Simulation summary

We ran r²SCAN+U on K2Cu2IrO6 (R-3m) and found that its magnetic moment is 0.00 μB/atom. When TiV2Mo (Immm) is calculated with DFT-r2SCAN, the magnetic moment is 0.00 μB/atom. When C32H32CuN2O10 (P-1) is calculated with r²SCAN+rVV10, the magnetic moment is 0.01 μB/atom. We ran r²SCAN+U on Zn3Cr4(PO4)6 (P-1) and found that its magnetic moment is 0.00 μB/atom.